We ran MACE-MPA-0 (machine-learned potential) on RuCo6Ni2 [#71] and found that its formation energy from the elements is 0.08 eV per atom.